Computed values

- CuRh₂Ge (No. 225): HSE06 DOS within ~0.2 eV of E_F 0.274 states/eV per atom, avg. Fermi velocity v_F 7.434 10⁵ m/s
- MoSbBi (No. 139): HSE06+D3(BJ) DOS within ~0.2 eV of E_F 0.423 states/eV per atom